Calculated properties

Compound  Symmetry  Functional  Remark  ΔE_mix vs. I4̄2m CaGa₂SiN₄ and I4̄2m CaGa₂SiP₄ [meV/atom]
CaGa₂SiPN₃  Cm, monoclinic  DFT (r2SCAN)  doubtful: the cell and its end members may not have kept one structure  106.4